First-principles data

DFT (LDA) gives Ta2Ti2WRu3 in #123 (superlattice period 4 + 4) (remark: doubtful: it includes the strain energy of another functional's geometry) a formation energy of -0.41 eV per atom. BEEF-vdW gives Sn3Pb3Se2Te4 in #6 a formation energy of -0.41 eV per atom. DFT (r2SCAN) predicts that SrRh2B2 in Fddd has a formation energy of -0.65 eV per atom. hybrid DFT (HSE06) predicts that ZrSnGe2O8 in Cmmm (1 + 1 superlattice) has a formation energy of -2.12 eV per atom. r2SCAN-L gives Zr6PtPd in Pm-3 (remark: doubtful: it includes the strain energy of another functional's geometry) a formation energy of -0.40 eV per atom. DFT (r2SCAN) gives Mg2ZrTiO6 in R3 (1 + 1 superlattice) a formation energy of -3.35 eV per atom. When MnSe (Fm-3m) is measured, the formation enthalpy is -172 kJ/mol. DFT (PBEsol) gives manganese(II) selenide in #194 (remark: not the ground state; doubtful) a formation energy of -0.28 eV per atom. hybrid DFT (HSE06) gives TiPtSi2 in Cmcm a formation energy of -0.73 eV per atom. optB88-vdW gives Pt2NiGa in #139 (remark: doubtful: it includes the strain energy of another functional's geometry) a formation energy of -0.34 eV per atom. DFT (PBEsol) predicts that BaMgBiH in P4/nmm has a formation energy of -0.67 eV per atom. DFT (PBEsol) gives Li3AgH4Se2S2 in P1 (1 + 1 superlattice) a formation energy of -0.55 eV per atom. mBEEF gives tetragonal dichromium boride (remark: doubtful: it includes the strain energy of another functional's geometry) a formation energy of -0.10 eV per atom. SCAN predicts that W3Sn in #223 has a formation energy of 0.39 eV per atom. DFT (PBEsol) gives L10 NiFe in #123 a formation energy of -0.06 eV per atom. SCAN+rVV10 gives Ta5Nb5Ru2 in #10 (superlattice period 1 + 1) (remark: doubtful: it includes the strain energy of another functional's geometry) a formation energy of -0.22 eV per atom. hybrid DFT (HSE06) predicts that MgIrRuCoC in #47 (superlattice period 1 + 1) (remark: doubtful: it includes the strain energy of another functional's geometry) has a formation energy of 0.01 eV per atom. DFT (PBEsol) predicts that NbGeO4 in #65 (superlattice period 1 + 1) has a formation energy of -2.20 eV per atom. DFT (r2SCAN) predicts that TaMo3 in Fm-3m has a formation energy of -0.12 eV per atom. r2SCAN-L predicts that Zr3SiB in #63 (remark: doubtful: it includes the strain energy of another functional's geometry) has a formation energy of -0.64 eV per atom. TPSS gives 3R-copper(I) aluminate (remark: doubtful: it includes the strain energy of another functional's geometry) a formation energy of -2.12 eV per atom. DFT (r2SCAN) gives HfTaSi in #62 a formation energy of -0.74 eV per atom. DFT (PBEsol) gives Hf2ZrScNb4 in #35 (superlattice period 2 + 2) a formation energy of 0.10 eV per atom. Experiment gives VO2 (P21/c) a formation enthalpy of -172 kcal/mol (298 K). hybrid DFT (HSE06) gives paramontroseite vanadium dioxide (remark: doubtful: it includes the strain energy of another functional's geometry) a formation energy of -2.50 eV per atom. hybrid DFT (HSE06) gives BaPbZn2Sb2F2 in #99 (superlattice period 1 + 1) (remark: doubtful: it includes the strain energy of another functional's geometry) a formation energy of -1.42 eV per atom.